When the reaction O-H* + HfCl4 → O-HfCl3* + HCl at a full inhibitor layer of butanoic acid (bound by nPrCOOH + OH* → C4H7O2* + H2O; 3.4 per nm²), less one molecule per cell, on amorphous SiO$_{2}$ with 4.1 OH/nm² (lateral cell area 1.45 nm², under 10 Pa of gas) is calculated with transition-state theory on HSE06-D3(BJ)//r2SCAN+rVV10 (remark: not checked against measurements; one patch of a glass that a learned potential made; the separated products may be too high; the slab has a lower form; with estimated vibrations), the Arrhenius activation energy for desorption of the gaseous product at 250 °C is 0.44 eV and the log10 of the rate coefficient for desorption of the gaseous product in s⁻¹ at 250 °C is 11.4.
We ran r2SCAN+rVV10 on one H2O molecule in OSG (SiCOH) with two methyl groups per three Si atoms (modeled as Si$_{27}$C$_{18}$O$_{45}$H$_{54}$) (at rest in the lowest-energy site of one cell, centered 2.75 Å from the nearest atom of the pristine glass, shortest contact H–O 2.10 Å) (remark: the glass is a bond-switching model) and found that its ω$_{harm}$ of the guest (highest mode, fixed host) is 3830 cm^-1, its rigid-host harmonic frequency ω of guest mode 2 (in descending order of frequency) is 3700 cm^-1, its 3rd highest harmonic frequency from the guest-only partial Hessian is 1610 cm^-1, its harmonic vibrational frequency of the guest's 4th highest mode with the glass atoms frozen is 440 cm^-1, its harmonic vibrational frequency of the guest's 5th highest mode with the glass atoms frozen is 280 cm^-1 and its harmonic vibrational frequency of the guest's 6th highest mode with the glass atoms frozen is 250 cm^-1.
When the Si vacancy on Si-terminated fluorite CoSi2(311) (most stable termination, unreconstructed) is calculated with RPBE (remark: not checked against measurements; this ideal face wouldn't be stable in equilibrium), the effective energy of formation at 300 °C with respect to the bulk stoichiometric crystal is 0.31 eV.
When the band of the C-H stretch of CH bonded to two C and Hf (the lower in wavenumber of 2 such; one mode per cell) at the reacting site after the step O-H* + Hf(MeCp)2Me(OMe) → O-Hf(MeCp)2(OMe)* + CH4 on hydroxylated α-Al$_{2}$O$_{3}$(0001) with a bridging OH density of 15.3 nm⁻² (cell covering 1.4 square nanometres) is calculated with PBEsol (remark: not checked against measurements; the product may have lower forms), the absolute IR intensity A per cell (E-field perpendicular to the surface) is 2.7 km/mol.
We ran r2SCAN+rVV10//rev-vdW-DF2 on cleavage of iodine from surface-bound SiBr$_{2}$I, with SiBr$_{2}$ and I both staying adsorbed, on tetragonal MoSi$_{2}$(112) terminated by silicon (remark: the same calculation in rev-vdW-DF2 missed its lab check; the saddle is mainly another motion than the bond's breaking) and found that its E$_{a}$ from the adsorbed reactant is 0.11 eV.
When S on Si's site next to Te on Si's site in diamond cubic Si [Fd-3m] (charge +2, atom: S with 3 Si at 2.28 to 2.29 Å, part of the defect) is calculated with r2SCAN ΔSCF (remark: such values missed their lab check, which had only other elements; one k-point can split like atoms by about 0.3 eV), the initial-state term of ΔE$_{B}$(S 2p) (reference: S on the Si site, defect charge 0) is 0.06 eV.
We ran PBE0-D3(BJ)//ωB97X-D3(BJ) on the gas-phase oxidative addition of SiH$_{4}$ to Ir(acac)(CO) to give IrH(SiH$_{3}$)(acac)(CO) (acac: acetylacetonate) (remark: the same calculation in ωB97M-V missed its lab check on transition metals' reaction enthalpies) and found that its Δ$_{r}$H(298 K) is -252.8 kJ/mol.
We ran RPBE//rev-vdW-DF2 on Mo(CH2CHCH2)Cp(CO)2 adsorbed on Mo(110) precovered with 4.6 NH per nm² (1.75 nm² of surface per periodic cell) (remark: the same calculation in rev-vdW-DF2 missed its lab check on clean surfaces) and found that its adsorption energy (negative values indicate binding) is -1.74 eV.
We ran PBEsol on ZrGa [I4$_{1}$/amd] (DFT-r2SCAN optimised crystal structure) and found that its ρ₀λ product along a (constant mean free path approximation) is 15.2 ×10⁻¹⁶ Ω m², its (ρ₀λ)_c, constant mean free path is 43.2 ×10⁻¹⁶ Ω m² and its ρλ product (constant mean free path, from the direction-averaged conductivity) is 19.3 ×10⁻¹⁶ Ω m².
When 2L SnSe$_{2}$ (antiparallel, AbC CbA) (under +2% biaxial strain, stacking listed bottom to top, anions in uppercase) is calculated with r2SCAN+rVV10 (remark: not checked against measurements), the ΔE vs. AbC AcB stacking is 97.96 meV per unit cell and the vertical separation between the closest atomic planes of neighboring layers is 3.925 Å.
We ran HSE06 on cobalt in an interstitial position (Co$_{\mathrm{i}}$) in 4H-SiC [P6$_{3}$mc] (4H polytype, charge +1, spin 1, about C3v symmetry, nucleus: Si with 4 C at 1.88 to 1.90 Å, 3.78 Å from the atom with the most spin, mean of 3 alike) (remark: the isotropic part lacks core polarization) and found that its ²⁹Si a$_{iso}$ is -6.52 MHz and its anisotropic ²⁹Si hyperfine constant b (A∥ = a + 2b) is -0.68 MHz.
We ran HSE06-D3(BJ)//r2SCAN+rVV10 on the reaction P2(g) → P2* (adsorption of a growth species) on H-terminated InP(001)-(2×2) (one H on each dimer, 1.39 nm² cell) (remark: its k-points omit Γ, so the gap may be too wide) and found that its calculated gap of the thin slab with its surface states (before adsorption) is 1.90 eV, its highest occupied level of the slab (before adsorption, relative to vacuum) is -5.30 eV, its lowest unoccupied level of the slab (before adsorption, relative to vacuum) is -3.40 eV, its calculated gap of the thin slab with its surface states (with the molecule adsorbed) is 1.80 eV, its highest occupied level of the slab (with the molecule adsorbed, relative to vacuum) is -5.44 eV and its lowest unoccupied level of the slab (with the molecule adsorbed, relative to vacuum) is -3.64 eV.
When NaPt$_{3}$B [P6/mmm] (DFT-r2SCAN optimised crystal structure) is calculated with HSE06 + Boltzmann transport with a constant mean free path (remark: the same calculation in r2SCAN missed its lab check; a component's sign depends on the scattering that is assumed), the ordinary R$_{H}$ at 295 K (H ∥ a, low-field limit, negative if electron-like) is -1.78 ×10⁻¹⁰ m³/C, the ordinary part of the weak-field Hall coefficient at 295 K for H//c (R$_{H}$ < 0 if electron-like) is 2.78 ×10⁻¹⁰ m³/C and the direction-averaged ordinary low-field Hall coefficient R$_{H}$ at 295 K (negative for electrons) is -0.258 ×10⁻¹⁰ m³/C.
When a silicon–tin defect pair (Si$_{\mathrm{Hf}}$–Sn$_{\mathrm{Hf}}$) in monoclinic HfO$_{2}$ [P2$_{1}$/c] (charge 0, atom: Si with 4 O at 1.65 to 1.69 Å, part of the defect) is calculated with r2SCAN ΔSCF (remark: such values missed their lab check; the frozen core may make Si's shifts 10 to 20% too large), the Si 2p core-level binding energy shift relative to substitutional Si on the Hf site in charge state 0 is -0.12 eV, the initial-state term of ΔE$_{B}$(Si 2p) (reference: Si on the Hf site, defect charge 0) is -0.14 eV and the core-hole screening contribution to the Si 2p binding-energy shift with respect to substitutional Si_Hf with charge 0 is 0.02 eV.
When the Σ5 (310)[001] symmetric tilt grain boundary in fcc Ir is calculated with r2SCAN, the minimum Ir–Ir separation is 2.50 Å.
We ran r2SCAN ΔSCF on r2SCAN+rVV10 geometries on a Hf atom (in C6H18HfN3; bonded to 3 N, and to 2 N of the surface) of the adsorbed product of the step N-H* + HfCp(NMe2)3 → N-Hf(NMe2)3* + CpH on β-Si$_{3}$N$_{4}$ (0001) with surface densities of 6.0 nm⁻² for NH$_{2}$ and 6.0 nm⁻² for NH (adsorbed at an areal density of 0.67/nm²) (remark: its lab check passed, but had no case like this; its calibration, in a metal, may not carry over; the product may have lower forms; less sure for a transition metal in a compound) and found that its Hf 4f7/2 BE (vs. E$_{vac}$ of the adsorbate-free surface, one-point calibration to experiment) is 19.17 eV.